Relaxed structures from a DFT study of As on Ga's site near the interface of Al2O3 on cation-terminated In0.5Ga0.5As(001)

They can include metastable forms and reference structures, such as a clean host or a free molecule. Learned potentials proposed many of the starting structures, and made any amorphous part.

A periodic cell (Al58As49Ga27H2In28O98, charge -2), relaxed in r2SCAN:
262
Lattice="11.849 0 0 0 11.7451 0 0.4268 0.5867 31.418" pbc="T T T"
In 0.451 0.126 0.052
Ga 9.166 3.126 0.064
O 7.924 10.625 0.118
In 11.398 6.592 0.314
Ga 2.671 3.445 0.359
In 6.166 0.067 0.451
Ga 2.898 9.165 0.878
Ga 8.95 9.263 0.915
As 7.626 1.881 1.636
As 4.234 4.989 1.579
As 10.221 4.711 1.698
As 1.653 1.692 1.824
As 7.432 7.534 1.754
As 1.475 7.52 1.879
As 10.521 10.822 1.89
As 4.422 10.649 2.005
In 5.846 3.42 2.942
In 11.873 3.228 3.146
Ga 8.953 0.387 3.215
Ga 8.804 6.146 3.217
Ga 2.925 6.07 3.296
In 5.996 9.001 3.334
In 11.881 9.174 3.338
Ga 2.993 0.378 3.381
As 10.27 1.834 4.721
As 4.46 1.862 4.671
As 7.484 4.642 4.67
As 4.28 7.612 4.747
As 10.262 7.589 4.688
As 7.602 10.581 4.693
As 1.58 4.62 4.763
As 1.686 10.566 4.809
In 5.985 0.301 6.13
In 5.939 6.144 6.149
Ga 8.923 9.071 6.142
In 11.863 0.312 6.159
Ga 3.02 3.199 6.17
Ga 8.88 3.231 6.171
In 11.857 6.142 6.177
Ga 3.014 9.082 6.25
As 7.565 7.6 7.636
As 10.304 10.512 7.62
As 1.663 1.726 7.652
As 7.574 1.72 7.665
As 4.379 4.654 7.651
As 10.273 4.665 7.657
As 1.635 7.582 7.671
As 4.406 10.567 7.657
Ga 3.013 0.246 9.111
Ga 8.946 0.213 9.08
In 5.978 3.192 9.117
In 11.89 3.179 9.101
Ga 3.02 6.107 9.094
Ga 8.931 6.128 9.103
In 11.874 9.044 9.115
In 5.975 9.065 9.108
As 10.338 1.629 10.565
As 4.394 1.701 10.587
As 7.607 4.645 10.585
As 1.651 4.659 10.568
As 4.407 7.537 10.577
As 10.313 7.549 10.615
As 1.643 10.5 10.575
As 7.6 10.496 10.589
In 6.035 0.258 12.04
Ga 8.98 3.123 11.972
Ga 3.015 3.182 11.996
Ga 2.994 8.989 11.978
In 6.056 6.124 12.07
In 11.943 6.098 12.096
Ga 8.931 8.999 12.06
In 11.897 11.906 12.099
As 4.416 10.423 13.376
As 1.671 1.71 13.47
As 7.63 1.752 13.521
As 10.394 4.476 13.471
As 4.434 4.614 13.462
As 7.674 7.506 13.624
As 1.673 7.601 13.585
As 10.283 10.405 13.573
Ga 3.047 11.892 14.756
Ga 3.139 6.105 14.913
In 5.97 9.03 14.938
Ga 8.984 11.998 14.95
In 5.947 3.144 15.003
Ga 9.081 5.858 14.983
In 11.933 3.064 15.077
In 11.732 8.825 15.133
As 1.55 10.606 16.213
As 4.495 1.387 16.315
As 1.893 4.546 16.336
As 7.349 10.776 16.369
As 7.636 4.49 16.512
As 4.501 7.536 16.512
As 10.402 1.488 16.575
As 10.307 7.153 16.637
Ga 2.81 9.01 17.509
Ga 3.134 2.858 17.619
As 8.943 9.473 17.692
In 6.643 6.567 17.773
In 0.513 6.003 17.937
Ga 8.896 2.827 17.97
In 0.545 0.402 18.119
O 1.46 7.867 18.18
In 6.04 0.471 18.329
O 7.619 8.381 18.443
O 1.644 2.163 18.585
O 7.851 1.534 18.923
O 4.406 3.354 18.915
H 9.664 3.717 18.987
O 2.667 10.005 19.114
O 8.599 10.467 19.298
O 3.477 6.069 19.501
O 4.273 0.727 19.608
O 0.737 4.759 19.687
Al 4.69 4.888 19.722
Al 1.136 8.669 19.699
O 5.619 10.249 19.674
O 6.175 5.926 19.759
O 11.355 9.399 19.818
Al 7.161 9.447 19.857
Al 1.18 3.072 20.025
Al 3.925 10.791 20.112
O 11.718 11.824 20.059
Al 10.209 10.797 20.21
Al 4.392 2.295 20.564
O 11.965 7.214 20.584
Al 8.053 1.523 20.74
O 11.516 2.61 20.789
O 6.304 2.213 20.883
O 2.64 3.027 21.043
Al 3.199 6.851 20.986
O 2.368 8.356 20.969
O 9.63 0.611 21.156
Al 0.526 5.653 21.183
O 7.213 8.294 21.222
O 4.84 4.085 21.327
Al 6.257 6.759 21.361
Al 10.977 8.486 21.41
O 8.595 3.168 21.47
O 9.573 9.714 21.511
Al 11.473 0.977 21.696
O 3.215 10.677 21.815
Al 10.335 3.385 21.903
Al 6.742 3.726 21.887
O 2.187 5.706 21.948
O 7.379 11.925 21.876
O 4.627 6.977 22.004
O 11.008 5.025 22.149
O 4.333 1.275 22.164
O 6.992 5.478 22.337
O 1.311 1.004 22.397
Al 3.115 4.144 22.412
O 9.902 7.482 22.466
Al 8.487 8.633 22.546
O 0.376 9.186 22.509
Al 2.203 9.297 22.47
Al 6.023 1.112 22.57
Al 9.019 11.502 22.81
Al 2.923 12.162 22.822
O 10.901 11.526 23.095
O 11.056 2.37 23.191
O 6.558 2.719 23.326
Al 10.339 6.1 23.462
O 1.656 3.806 23.589
O 2.917 8.138 23.642
O 4.214 4.787 23.674
O 8.551 10.01 23.735
Al 1.133 2.117 23.809
Al 3.852 6.599 23.817
O 7.633 7.708 23.842
O 8.857 1.209 23.908
Al 11.869 10.309 23.863
Al 7.352 5.999 24.023
O 1.848 10.381 24.097
O 9.027 5.187 24.173
O 6.201 0.47 24.33
O 2.857 1.346 24.356
O 11.814 6.402 24.415
Al 7.351 1.797 24.58
Al 1.238 5.145 24.734
Al 10.367 1.657 24.839
O 5.313 6.817 24.764
Al 8.196 8.941 25.14
Al 2.45 9.019 25.113
O 12.148 1.441 25.195
Al 5.101 4.695 25.234
O 6.871 4.791 25.204
O 11.065 9.562 25.235
O 2.692 5.963 25.255
O 6.377 9.54 25.394
O 9.525 7.558 25.536
Al 8.62 4.129 25.645
O 10.31 3.342 25.715
Al 11.459 7.791 25.715
Al 6.101 11.227 25.81
Al 3.756 1.489 25.883
O 4.704 3.044 25.936
Al 5.428 8.161 25.94
O 7.882 2.525 26.038
O 1.294 8.326 26.213
O 3.769 8.782 26.227
O 9.796 12.21 26.198
O 1.091 4.306 26.29
O 4.603 11.799 26.496
O 8.628 9.684 26.72
Al 10.319 10.496 26.72
Al 0.794 1.037 26.817
O 4.608 5.36 26.913
Al 2.685 5.107 27.036
Al 9.441 6.648 27.05
O 11.206 6.577 27.05
O 12.14 11.165 27.05
O 2.445 1.494 27.104
Al 11.467 3.656 27.065
O 6.648 7.459 27.062
O 6.983 12.041 27.147
O 8.833 5.017 27.176
Al 8.521 1.216 27.3
Al 2.649 8.097 27.612
Al 4.944 3.651 27.722
O 11.6 2.055 27.82
O 1.961 6.45 27.983
Al 5.701 6.314 28.142
Al 7.657 8.806 28.065
O 3.183 3.801 28.19
O 10.862 9.438 28.218
Al 5.468 12.071 28.346
O 4.967 2.066 28.43
O 8.96 2.582 28.43
O 6.4 4.565 28.411
O 4.221 7.553 28.382
O 6.072 9.689 28.441
Al 12.15 6.198 28.472
O 8.916 7.451 28.456
Al 8.166 4.146 28.626
Al 0.399 10.415 28.622
O 11.808 4.476 28.662
O 1.998 9.524 28.684
O 9.289 11.977 28.744
Al 3.136 1.947 28.751
O 3.766 11.879 29.123
Al 10.563 1.425 29.17
Al 5.23 8.528 29.46
Al 10.019 8.462 29.485
O 8.46 9.481 29.529
O 6.248 7.095 29.719
O 11.477 7.192 29.693
O 11.771 11.776 29.692
Al 3.063 10.467 29.771
Al 8.133 11.147 29.788
O 6.581 12.025 29.802
O 1.768 2.119 29.883
Al 0.687 3.519 30.017
O 8.687 4.677 30.205
O 10.962 2.626 30.551
O 4.189 9.351 30.597
H 4.102 3.336 30.78
O 1.478 4.669 31.062
O 10.432 8.793 31.215
O 2.156 10.794 31.235
In 7.069 5.983 31.396

A periodic cell (Al58As49Ga27H2In28O98, charge -1, net moment 1 μB), relaxed in r2SCAN:
262
Lattice="11.849 0 0 0 11.7451 0 0.4268 0.5867 31.418" pbc="T T T"
In 0.453 0.127 0.048
In 6.61 5.518 0
Ga 9.143 3.128 0.08
O 7.916 10.62 0.119
Ga 2.671 3.387 0.314
In 11.419 6.594 0.297
In 6.16 0.065 0.453
Ga 2.903 9.171 0.869
Ga 8.969 9.274 0.887
As 4.298 4.877 1.556
As 7.644 1.848 1.652
As 10.243 4.708 1.684
As 1.667 1.675 1.824
As 7.488 7.518 1.76
As 1.514 7.495 1.858
As 10.542 10.804 1.892
As 4.43 10.638 2.004
In 5.877 3.344 3.006
In 11.889 3.218 3.137
Ga 8.99 0.373 3.225
Ga 8.845 6.111 3.229
Ga 3.011 6.072 3.252
In 6.001 8.984 3.318
In 0.057 9.141 3.33
Ga 3.003 0.357 3.385
As 4.468 1.819 4.694
As 10.3 1.825 4.725
As 1.638 4.617 4.709
As 7.51 4.624 4.68
As 4.316 7.593 4.748
As 10.289 7.566 4.686
As 7.628 10.554 4.669
As 1.697 10.544 4.804
In 6.015 0.263 6.135
Ga 8.95 9.053 6.137
In 11.886 0.294 6.165
Ga 3.037 3.191 6.166
Ga 8.907 3.216 6.179
In 5.969 6.125 6.162
In 11.906 6.116 6.155
Ga 3.029 9.066 6.245
As 1.681 1.717 7.647
As 4.396 4.641 7.647
As 10.31 4.652 7.646
As 7.59 7.592 7.635
As 10.321 10.498 7.617
As 7.596 1.702 7.659
As 1.656 7.566 7.664
As 4.425 10.544 7.654
Ga 3.034 0.237 9.107
Ga 8.964 0.198 9.082
In 5.995 3.175 9.111
In 11.908 3.163 9.108
Ga 3.038 6.094 9.094
Ga 8.967 6.12 9.094
In 5.993 9.047 9.116
In 11.893 9.029 9.111
As 10.352 1.615 10.563
As 4.412 1.691 10.585
As 1.667 4.649 10.567
As 7.629 4.636 10.563
As 4.422 7.522 10.575
As 10.335 7.54 10.616
As 1.659 10.492 10.564
As 7.614 10.487 10.59
In 6.049 0.249 12.046
Ga 8.993 3.115 11.965
Ga 3.03 3.172 11.997
Ga 3.009 8.981 11.973
In 6.078 6.109 12.062
In 11.961 6.085 12.103
Ga 8.947 8.991 12.059
In 11.915 11.895 12.098
As 4.424 10.416 13.374
As 1.682 1.703 13.467
As 7.641 1.75 13.518
As 10.403 4.465 13.467
As 4.452 4.607 13.457
As 7.685 7.499 13.616
As 1.688 7.598 13.584
As 10.297 10.399 13.57
Ga 3.058 11.887 14.757
Ga 3.151 6.093 14.91
In 5.985 9.028 14.932
Ga 8.994 11.992 14.948
In 5.955 3.138 15.007
Ga 9.095 5.856 14.978
In 11.941 3.056 15.077
In 11.74 8.817 15.135
As 1.558 10.6 16.209
As 4.5 1.383 16.317
As 1.902 4.539 16.33
As 7.351 10.778 16.364
As 7.644 4.494 16.509
As 4.508 7.535 16.502
As 10.408 1.483 16.575
As 10.314 7.146 16.635
Ga 2.815 9.003 17.514
Ga 3.135 2.852 17.621
As 8.934 9.465 17.688
In 6.635 6.555 17.773
In 0.521 5.995 17.932
Ga 8.9 2.821 17.976
In 0.554 0.391 18.12
O 1.459 7.864 18.176
In 6.037 0.468 18.336
O 7.603 8.373 18.43
O 1.639 2.16 18.582
O 7.846 1.534 18.924
O 4.402 3.354 18.915
H 9.667 3.715 18.988
O 2.672 10.006 19.108
O 8.593 10.458 19.289
O 3.469 6.073 19.496
O 4.268 0.732 19.609
O 0.73 4.757 19.684
Al 4.679 4.889 19.723
Al 1.12 8.658 19.697
O 5.618 10.257 19.666
O 6.166 5.927 19.755
Al 7.153 9.441 19.85
O 11.346 9.399 19.812
Al 1.174 3.07 20.024
Al 3.921 10.795 20.112
O 11.708 11.826 20.051
Al 10.199 10.796 20.208
Al 4.386 2.298 20.568
O 11.953 7.214 20.579
Al 8.045 1.528 20.744
O 11.509 2.61 20.79
O 6.296 2.218 20.886
O 2.633 3.029 21.043
Al 3.19 6.854 20.982
O 2.357 8.358 20.964
O 9.621 0.611 21.153
Al 0.518 5.653 21.179
O 7.205 8.294 21.217
O 4.831 4.09 21.328
Al 6.248 6.761 21.36
Al 10.965 8.486 21.407
O 8.588 3.171 21.471
O 9.563 9.713 21.505
Al 11.465 0.977 21.692
O 3.206 10.681 21.812
Al 10.328 3.387 21.902
Al 6.735 3.731 21.888
O 2.178 5.709 21.945
O 7.372 11.934 21.884
O 4.617 6.981 22.001
O 10.999 5.027 22.147
O 4.325 1.278 22.169
O 6.985 5.483 22.338
O 1.3 1.007 22.398
Al 3.106 4.148 22.41
O 9.89 7.484 22.466
Al 8.477 8.639 22.543
O 0.366 9.188 22.505
Al 2.193 9.301 22.465
Al 6.014 1.119 22.578
Al 9.01 11.513 22.813
Al 2.912 12.165 22.823
O 10.891 11.532 23.092
O 11.046 2.379 23.196
O 6.55 2.728 23.331
Al 10.33 6.101 23.458
O 1.646 3.811 23.589
O 2.907 8.144 23.639
O 4.203 4.794 23.672
O 8.543 10.018 23.733
Al 1.12 2.124 23.808
Al 3.842 6.606 23.811
O 7.62 7.718 23.844
O 8.848 1.219 23.916
Al 11.859 10.313 23.856
Al 7.345 6.007 24.024
O 1.837 10.386 24.093
O 9.018 5.2 24.188
O 6.193 0.482 24.341
O 2.844 1.349 24.359
O 11.8 6.411 24.414
Al 7.343 1.81 24.587
Al 1.225 5.153 24.729
Al 10.354 1.675 24.845
O 5.301 6.823 24.764
Al 2.44 9.024 25.109
Al 8.189 8.953 25.138
O 12.134 1.463 25.203
Al 5.088 4.707 25.232
O 6.86 4.805 25.213
O 11.054 9.574 25.233
O 2.679 5.97 25.253
O 6.371 9.552 25.402
O 9.508 7.574 25.545
O 10.291 3.357 25.73
Al 8.602 4.145 25.664
Al 11.445 7.8 25.711
Al 6.095 11.24 25.82
Al 3.743 1.498 25.884
O 4.687 3.057 25.94
Al 5.421 8.169 25.933
O 7.866 2.537 26.05
O 1.282 8.335 26.212
O 3.759 8.787 26.227
O 9.784 12.231 26.212
O 1.075 4.321 26.292
O 4.597 11.815 26.51
O 8.621 9.7 26.72
Al 10.312 10.512 26.712
Al 0.781 1.054 26.821
O 4.589 5.373 26.912
Al 2.67 5.119 27.027
O 11.19 6.583 27.045
O 2.433 1.506 27.109
Al 11.454 3.67 27.067
Al 9.424 6.657 27.052
O 6.63 7.472 27.076
O 12.128 11.181 27.051
O 8.807 5.029 27.205
O 6.974 12.055 27.163
Al 8.506 1.242 27.313
Al 2.637 8.109 27.606
Al 4.921 3.667 27.72
O 11.587 2.071 27.832
O 1.954 6.462 27.981
Al 5.672 6.326 28.14
Al 7.657 8.822 28.06
O 3.162 3.816 28.193
O 10.856 9.448 28.213
Al 5.456 12.097 28.347
O 4.954 2.087 28.438
O 6.364 4.588 28.428
O 4.21 7.565 28.39
O 8.928 2.613 28.465
Al 12.143 6.209 28.457
O 8.905 7.458 28.465
O 6.079 9.7 28.452
Al 0.39 10.428 28.619
Al 8.12 4.171 28.658
O 11.79 4.492 28.667
O 1.99 9.537 28.684
Al 3.122 1.962 28.752
O 9.273 12.001 28.757
O 3.755 11.898 29.132
Al 10.551 1.438 29.179
Al 5.222 8.548 29.453
Al 10.021 8.471 29.476
O 8.463 9.491 29.532
O 6.224 7.101 29.738
O 11.469 7.192 29.687
O 11.759 11.786 29.698
Al 3.054 10.48 29.767
Al 8.118 11.155 29.783
O 6.568 12.038 29.81
O 1.753 2.131 29.891
Al 0.671 3.531 30.014
O 8.537 4.689 30.297
O 10.937 2.653 30.554
O 4.187 9.369 30.592
H 4.113 3.297 30.742
O 1.487 4.663 31.066
O 10.453 8.801 31.204
O 2.151 10.795 31.239

A periodic cell (Al58As49Ga27H2In28O98), relaxed in r2SCAN:
262
Lattice="11.849 0 0 0 11.7451 0 0.4268 0.5867 31.418" pbc="T T T"
In 6.54 5.615 0.036
In 0.48 0.089 0.107
Ga 9.082 3.101 0.082
O 7.904 10.611 0.125
Ga 2.677 3.287 0.24
In 11.441 6.596 0.305
In 6.145 0.06 0.448
Ga 2.927 9.165 0.89
Ga 8.985 9.274 0.852
As 4.399 4.72 1.513
As 10.266 4.678 1.647
As 7.662 1.797 1.665
As 1.71 1.66 1.839
As 1.57 7.455 1.845
As 7.556 7.459 1.75
As 10.564 10.759 1.906
As 4.456 10.621 2.017
In 0.07 3.209 3.129
In 5.947 3.26 3.091
Ga 9.044 0.356 3.242
Ga 3.133 6.065 3.2
Ga 8.912 6.055 3.242
In 6.031 8.953 3.3
In 0.107 9.098 3.342
Ga 3.041 0.336 3.408
As 1.722 4.615 4.639
As 7.672 10.524 4.638
As 4.498 1.782 4.728
As 10.346 1.824 4.723
As 7.557 4.616 4.697
As 10.33 7.539 4.681
As 4.371 7.572 4.738
As 1.723 10.533 4.801
In 0.137 6.104 6.135
Ga 8.998 9.047 6.14
In 6.073 0.23 6.152
In 11.929 0.296 6.181
Ga 3.076 3.199 6.17
Ga 8.964 3.217 6.194
In 6.022 6.125 6.186
Ga 3.066 9.063 6.24
As 1.715 1.737 7.642
As 7.642 1.712 7.646
As 4.431 4.651 7.642
As 10.371 4.663 7.633
As 7.631 7.611 7.634
As 4.459 10.535 7.65
As 10.354 10.51 7.61
As 1.696 7.576 7.653
Ga 9.006 0.223 9.089
Ga 3.076 0.257 9.106
In 6.046 3.195 9.11
In 11.953 3.183 9.129
Ga 3.083 6.116 9.1
Ga 9.024 6.147 9.092
In 6.035 9.062 9.136
In 11.938 9.053 9.111
As 10.384 1.646 10.568
As 4.46 1.718 10.565
As 1.707 4.686 10.563
As 7.664 4.679 10.553
As 4.458 7.545 10.579
As 10.365 7.587 10.608
As 1.695 10.524 10.559
As 7.639 10.539 10.581
Ga 3.092 3.215 11.982
Ga 9.026 3.162 11.972
Ga 3.052 9.019 11.983
In 6.08 0.292 12.067
In 12.003 6.144 12.094
In 6.119 6.151 12.089
Ga 8.974 9.057 12.054
In 11.95 11.931 12.113
As 1.759 1.737 13.431
As 10.424 4.552 13.442
As 4.458 10.459 13.389
As 7.664 1.804 13.525
As 4.484 4.646 13.468
As 7.691 7.616 13.611
As 1.715 7.656 13.579
As 10.307 10.462 13.575
Ga 3.106 11.934 14.785
Ga 9.132 6.005 14.933
Ga 3.18 6.156 14.916
Ga 8.994 0.301 14.986
In 5.975 3.17 15.041
In 12.037 3.15 14.978
In 6.02 9.147 15.017
In 11.76 8.888 15.132
As 1.559 10.676 16.229
As 1.918 4.606 16.335
As 4.537 1.414 16.371
As 10.491 1.627 16.449
As 7.648 4.677 16.416
As 4.499 7.605 16.516
As 7.345 10.916 16.481
As 10.316 7.273 16.631
Ga 2.759 9.032 17.526
Ga 3.11 2.879 17.602
Ga 9.106 3.162 17.745
In 6.664 6.694 17.776
In 0.447 6.026 17.9
As 8.771 9.515 17.902
In 0.483 0.511 18.088
O 1.448 7.86 18.222
In 6.039 0.609 18.54
O 7.574 8.393 18.502
O 1.608 2.244 18.611
O 8.086 1.915 18.684
H 9.97 4.059 18.698
O 4.39 3.336 18.885
O 2.547 10.01 19.151
O 8.43 10.621 19.44
O 4.003 0.798 19.578
O 3.512 5.919 19.582
O 0.72 4.831 19.72
Al 4.84 4.842 19.688
O 6.203 6.03 19.745
Al 1.1 8.713 19.715
O 5.501 10.412 19.843
O 11.33 9.481 19.895
Al 1.19 3.16 20.044
O 11.543 11.944 20.008
Al 3.779 10.866 20.118
Al 10.124 10.832 20.209
Al 8.258 1.765 20.411
Al 4.348 2.289 20.544
O 6.507 1.446 20.618
O 11.873 7.27 20.581
Al 7.05 10.051 20.59
O 11.519 2.676 20.828
Al 3.163 6.819 20.966
O 2.33 8.33 20.992
O 2.701 3.155 21.1
O 5.356 3.81 21.06
O 9.456 0.666 21.196
Al 0.437 5.732 21.191
O 8.614 3.324 21.321
Al 6.247 6.858 21.334
O 7.148 8.409 21.37
Al 10.925 8.528 21.443
O 9.523 9.77 21.576
Al 11.421 1.007 21.684
O 3.097 10.712 21.834
Al 10.344 3.448 21.921
Al 6.91 3.843 21.915
O 2.083 5.759 22.011
O 4.591 6.959 21.993
O 7.232 11.165 22.01
O 4.398 1.25 22.118
O 10.963 5.079 22.205
Al 6.114 0.832 22.367
O 1.279 1.082 22.353
O 6.987 5.576 22.359
Al 2.818 4.177 22.549
O 9.847 7.502 22.501
Al 2.159 9.29 22.494
O 0.339 9.142 22.566
Al 8.444 8.619 22.655
Al 2.918 0.505 22.757
Al 9.025 11.345 22.806
O 6.706 2.521 23.038
O 10.92 11.506 23.026
O 10.952 2.372 23.211
O 4.163 4.745 23.533
Al 10.258 6.134 23.522
O 1.464 3.807 23.657
Al 3.819 6.595 23.724
O 2.904 8.139 23.665
Al 1.032 2.084 23.827
O 8.822 1.056 23.884
O 8.689 9.93 23.878
Al 11.836 10.293 23.888
O 7.586 7.71 23.964
Al 7.245 6.018 24.077
O 8.947 5.201 24.235
O 1.792 10.352 24.16
O 2.787 1.389 24.317
O 6.152 12.177 24.277
Al 7.321 1.729 24.462
O 11.737 6.431 24.474
O 5.264 6.75 24.735
Al 1.119 5.169 24.795
Al 10.26 1.637 24.866
Al 2.414 8.995 25.141
O 12.051 1.411 25.207
Al 4.968 4.713 25.196
O 6.751 4.709 25.15
O 2.668 5.869 25.214
Al 8.185 8.923 25.23
O 11.051 9.577 25.294
O 6.35 9.539 25.426
O 9.495 7.565 25.609
Al 8.516 4.111 25.68
O 10.225 3.337 25.773
Al 11.407 7.806 25.777
Al 6.058 11.239 25.785
Al 3.687 1.488 25.853
O 7.826 2.47 25.93
O 4.576 3.073 25.912
Al 5.406 8.136 25.898
O 1.005 4.311 26.339
O 1.268 8.292 26.257
O 3.745 8.713 26.25
O 9.732 12.222 26.253
O 4.553 11.813 26.467
Al 10.277 10.504 26.742
Al 0.726 1.033 26.824
O 8.595 9.681 26.798
O 4.519 5.371 26.907
Al 2.621 5.077 27.032
O 2.38 1.487 27.088
Al 11.384 3.643 27.107
O 11.148 6.539 27.085
Al 9.384 6.62 27.092
O 6.572 7.444 27.085
O 12.088 11.171 27.103
O 8.672 5.03 27.221
O 6.928 12.031 27.163
Al 8.434 1.265 27.326
Al 2.617 8.067 27.635
Al 4.851 3.661 27.703
O 11.53 2.037 27.862
O 1.926 6.42 27.994
Al 7.629 8.799 28.107
O 3.103 3.784 28.2
Al 5.584 6.326 28.15
O 10.844 9.404 28.223
Al 5.434 12.093 28.333
O 4.912 2.072 28.4
O 8.656 2.653 28.458
O 6.23 4.613 28.481
Al 12.118 6.167 28.481
O 8.868 7.423 28.512
O 4.165 7.535 28.464
O 6.068 9.679 28.484
Al 12.235 10.366 28.636
Al 3.081 1.928 28.733
Al 7.964 4.212 28.71
O 11.728 4.46 28.706
O 1.985 9.5 28.713
O 9.255 12.039 28.796
O 3.727 11.879 29.113
Al 10.634 1.303 29.246
Al 10.011 8.444 29.489
Al 5.2 8.544 29.474
O 8.462 9.482 29.563
O 11.452 7.157 29.706
O 6.216 7.106 29.754
Al 3.048 10.465 29.781
Al 8.095 11.151 29.787
O 11.777 11.702 29.755
O 6.537 12.023 29.811
O 1.71 2.084 29.889
Al 0.633 3.492 30.026
O 8.319 4.724 30.42
O 10.879 2.619 30.546
O 4.193 9.375 30.615
H 4.123 3.214 30.671
O 1.498 4.608 31.056
O 10.485 8.804 31.199
O 2.168 10.779 31.265
